First-principles data

compound  space group  case  experimental value  theory  remark  surface energy [J m-2]
melilite-type La2N4O3Si3 (100)  -  3.9 Å thick layer  -  DFT (PBEsol)  -  1.62
AsCdCo (100)  P4/nmm  6.0 Å thick layer  -  DFT (PBEsol)  -  0.85
Cd (100)  I4/mmm  13.4 Å thick layer  Cd (phase not stated): mean surface energy = 0.67 J/m² (573 K)  PET-OMat-S (machine-learned potential)  -  0.40
wurtzite CdS  P63mc  (10-10) surface, 18.1 Å film  -  vdW-DF2  doubtful: it includes the strain energy of another functional's geometry  0.45